compound & symmetry & system & method & remark & result \\
\hline
a free-standing (101) film of 8 cation layers cut from polar orthorhombic (Pca21) ZrO2 & - & polar axis c, 1×2 cell, with 3 × (F⁻ added on the positive face and O replaced by F on the negative face) per 74 Å² cell & r2SCAN+rVV10 & not checked against measurements & mean bond length of F bound to 1 cation (at the polarization's negative face) 1.93 Å; mean Bader charge of F bound to 1 cation (at the polarization's negative face) -0.72 e; mean cation–F bond length for 2-coordinate F on the negatively polarized surface 2.20 Å; avg. F Bader charge (bound to 2 cations, negative polar face) -0.79 e; mean cation–O bond length for 2-coordinate O on the negatively polarized surface 2.00 Å; avg. O Bader charge (bound to 2 cations, negative polar face) -1.26 e \\
the gas-phase dissociative ionization e⁻ + ScH(NHMe)2 → Sc(NHMe)2⁺ + H + 2 e⁻ & - & - & PBE0-D3(BJ)//ωB97X-D3(BJ) & not checked against measurements & thermodynamic threshold energy at 0 K 8.50 eV \\
beta-silicon carbide & - & Cl$_\text{C}$, q = +3, without phonon-carrier scattering & r2SCAN + T-matrix and Boltzmann transport & this method missed its lab check on dopants that give free carriers; the defect's scattering is probably a little low; may not be converged in the phonon mesh & lattice thermal conductivity κ$_{L}$ (300 K, 1e17 defects/cm³) 504 W/mK; lattice thermal conductivity κ$_{L}$ (300 K, 1e18 defects/cm³) 493 W/mK; phonon thermal conductivity at 300 K and a defect density of 1 × 10¹⁹ cm⁻³ 423 W/mK; 300 K lattice thermal conductivity at a defect density of 1E20 cm-3 261 W/mK; κ$_{L}$ at 300 K with 1 × 10²¹ defects/cm³ 126 W/mK \\
gas-phase DEA pathway from Zn(NH$_{2}$)$_{2}$ to the fragment anion NH$_{2}$⁻ and its neutral counterpart Zn(NH$_{2}$) & - & - & PBE0-D3(BJ)//ωB97X-D3(BJ) & not checked against measurements & thermodynamic threshold energy at 0 K 2.95 eV \\
reaction Ni(iPr-amd)2* → Ni(CH3CH(CH3)NC(CH3)NC(CH3)CH3)(iPr-amd)* + H* on Al/Ni-terminated NiAl(110) precovered with 21.9 Ni per nm² & - & 1.64 nm² cell, iPr-amd: N,N'-diisopropylacetamidinate & rev-vdW-DF2 & this method missed its lab check on clean surfaces' barriers; the barrier may be far too high, as the path may not begin at the reactant's lowest pose; the surface itself rearranges & forward activation barrier from the adsorbed reactant 0.95 eV; saddle-point energy with respect to the gaseous reactant -2.72 eV \\
oxygen vacancy near the a-Al$_{2}$O$_{3}$/a-InGaZn$_{4}$O$_{7}$ interface & - & 5.2 Å from interface 1 in a-Al$_{2}$O$_{3}$, coordinated by 3 Al & HSE06 hybrid DFT & one site in one model; one charge is only metastable; a nearby site is lower; a lower state of another sort isn't counted; includes a wider rearrangement of the stack; not converged with the cell's size; a lower structure may be missing; this method missed its lab check; includes rebonding & ΔQ = (Σ m$_{i}$ ΔR_i²)^½ between charge states +2 and 0 17.2 amu^½ Å \\
fragmentation of an isolated RhH(CO)$_{4}$ molecule into RhH(CO)$_{3}$⁻ and CO upon electron attachment & - & - & r2SCAN-D4//ωB97X-D3(BJ) & not checked against measurements & thermodynamic threshold energy at 0 K -0.52 eV \\
the gas-phase dissociative electron attachment e⁻ + CF2I → CF2⁻ + I & - & - & PBE0-D3(BJ)//ωB97X-D3(BJ) & not checked against measurements & thermodynamic threshold energy at 0 K 0.78 eV \\
Mg in place of one Ta atom in the top plane of the Ta(110) surface & - & - & RPBE on rescaled rev-vdW-DF2 geometries & the same calculation in rev-vdW-DF2 missed its lab check on pure metals & E$_{f}$(Mg_Ta) with respect to solid Mg and Ta -0.06 eV; seg. energy (ref. like site at depth 4.6 Å, negative favors this site) -1.08 eV \\
aqueous conversion of [CdCl(H2O)5]⁺ (octahedral, singlet) to [CdCl(H2O)6]⁺ (pentagonal bipyramidal, singlet) & - & reaction balanced with liquid water & PBE0-D3(BJ)/SMD//B3LYP-D4 with no outer waters & not checked against measurements & ΔG° at 25 °C 18.5 kJ/mol \\
gaseous Ta(OH)3 & - & name: trihydroxotantalum & binary-encounter-Bethe (BEB) theory on Hartree-Fock orbitals with an ωB97M-V threshold & not checked against measurements; Hartree-Fock's electronic state may differ from DFT's & total electron impact ionisation cross-section at 50 eV 9.93 Å²; total electron impact ionisation cross-section at 70 eV 10.6 Å²; total electron impact ionisation cross-section at 100 eV 10.4 Å²; total electron impact ionisation cross-section at 200 eV 8.60 Å²; total electron impact ionisation cross-section at 500 eV 5.24 Å²; total electron impact ionisation cross-section at 1000 eV 3.23 Å² \\
tungsten disilicide & I4/mmm & isolated 0.91 nm thick (110) slab, thickness 4 ML, temperature 300 K, current direction [1$\bar{1}$$\bar{1}$], resolved by atomic-sphere weights & r2SCAN meta-GGA & - & relative contribution of atomic layer 1 from the top (tungsten and silicon) to the ballistic conductance 34.8 %; relative contribution of atomic layer 2 from the top (tungsten and silicon) to the ballistic conductance 15.2 % \\
bare β-Si3N4(10-10) & - & recoil ejection of N from the surface, kick along the outward normal to the N atom, which has 2 N-Si bonds to the surface and is outermost, 1.32 nm² cell at 0 K, one trajectory after a recoil of 10.2 eV & r2SCAN molecular dynamics & - & restoring force on the nitrogen atom at t = 4.73 fs 7.41 eV/Å; restoring force on the nitrogen atom at t = 10.7 fs 2.94 eV/Å; restoring force on the nitrogen atom at t = 17.01 fs 2.24 eV/Å; restoring force on the nitrogen atom at t = 25.98 fs 1.37 eV/Å; restoring force on the nitrogen atom at t = 36.37 fs 0.88 eV/Å; restoring force on the nitrogen atom at t = 48.01 fs 0.51 eV/Å \\
gaseous RuH(PF3)3⁺ & - & singlet, cation of: hydridotris(trifluorophosphine)ruthenium & ωB97X-D3(BJ) & - & Hirshfeld charge on Ru 0.27 e; Hirshfeld charge on H -0.02 e; Hirshfeld charge on each trifluorophosphine ligand 0.25 e \\
PO* + * → O* + P* on Al/Rh-terminated RhAl(110), with * a surface site & - & - & harmonic transition-state theory on optB88-vdW//rev-vdW-DF2 & the same calculation in rev-vdW-DF2 missed its lab check on barriers & log10 of the forward rate constant in s⁻¹ at 200 °C 7.1; log10 of the forward rate constant in s⁻¹ at 300 °C 8.1; log10 of the forward rate constant in s⁻¹ at 400 °C 8.9; log10 of the backward rate constant in site⁻¹ s⁻¹ at 300 °C and unit coverages 7.2 \\
the gas-phase ion-pair formation e⁻ + SbEt3 → SbEt2⁻ + C2H5⁺ + e⁻ & - & - & PBE0-D3(BJ)//ωB97X-D3(BJ) & not checked against measurements & thermodynamic threshold energy at 0 K 9.54 eV \\
ruthenium & P6$_{3}$/mmc & isolated 0.85 nm thick (0001) slab, 4-layer slab & PBEsol on rescaled r2SCAN geometries & this method missed its lab check on elements' work functions & work function 5.15 eV \\
the gas-phase reaction Si(CH3)3(NHSi(CH3)3) + SiF(OSiH3)3 → SiF(CH3)3 + Si(CH3)3(NHSi(OSiH3)3) & - & second reactant: a molecular model of a fluoride; surface modeled: silica & ωB97M-V//ωB97X-D3(BJ) & - & κ$_{Eckart}$ (highest TS, 100 °C) 1; κ$_{Eckart}$ (highest TS, 200 °C) 1; κ$_{Eckart}$ (highest TS, 300 °C) 1; κ$_{Eckart}$ (highest TS, 400 °C) 1 \\
reaction MoCp(CO)2(NO)* → MoCp(CO)2* + NO* on Mo(110) precovered with 1.7 (Cp) per nm² & - & surface cell area 1.75 nm² & harmonic transition-state theory on r2SCAN+rVV10//rev-vdW-DF2 & the same calculation in rev-vdW-DF2 missed its lab check on clean surfaces' barriers; an adsorbed state may be short-lived; it may split as it lands; the barrier may be too high, as the path starts above the reactants' lowest state; may be too fast, as any rise to the separated fragments isn't counted & log10 of the forward rate constant in s⁻¹ at 200 °C 6.4; log10 of the forward rate constant in s⁻¹ at 300 °C 7.5; log10 of the forward rate constant in s⁻¹ at 400 °C 8.3 \\
monoclinic HfO2 & P21/c & interstitial Ru, net spin 0 μB at charge 0 and 1 μB at charge -1, in a metastable form at charge 0 & r2SCAN meta-GGA & a lower electronic state was found; one charge is never the lowest (negative U); the host also self-traps holes; such barriers missed their lab check, and real ones can be far lower & classical activation energy for hole capture at charge -1, from the CC diagram 1.72 eV \\
an O vacancy near the interface of amorphous Al2O3 on amorphous InGaZnO4 & - & 2.5 Å into the amorphous InGaZnO4 from interface 2, total charge +2, reaction: H in the O vacancy + H on a nearby anion → the vacancy + H2 & r2SCAN + harmonic transition-state theory & one path at one site in one model; an end point may not be fully relaxed; only H's modes are counted; no tunnelling; not checked against measurements & k$_{H}$/k$_{D}$ for the reverse reaction at 125 °C 1.9; k$_{H}$/k$_{D}$ for the reverse reaction at 400 °C 1.9 \\
the gas-phase dissociative ionization e⁻ + GeMe2(NH2) → GeMe2⁺ + NH2 + 2 e⁻ & - & - & r2SCAN-D4//ωB97X-D3(BJ) & not checked against measurements & thermodynamic threshold energy at 0 K 10.31 eV \\
aqueous cleavage of the Si-O bond of Si(OH)2-O in the ring Si(OH)2O(SiH2O)4 (a cluster model of SiO2) by HF & - & 3 extra explicit H2O, [etchant] = 1 M, associative pathway & ωB97M-V/C-PCM//B3LYP-D4 & this method missed its lab check & ΔG‡ at 25 °C (maximum rise in G from the reactants or any prior minimum) 55.4 kJ/mol; log10(k$_{Eyring}$/s⁻¹) per bond at 25 °C with 1 mol/L etchant 3.1 \\
hydroxylated α-Al$_{2}$O$_{3}$(0001) with 15.3 bridging OH/nm² & - & reaction O-H* + O-Si(SiCl3)Cl2* → (O)2Si(SiCl3)Cl* + HCl (later ligand exchange; following O-H* + Si2Cl6 → O-Si(SiCl3)Cl2* + HCl; the grafted Si is bonded to one O and two OH of the surface; SiCl3 = trichlorosilyl), 1.37 nm² surface cell & RPBE//r2SCAN+rVV10 & not checked against measurements; other bonds change too & ΔE$_{rxn}$ (separated products) 0.18 eV \\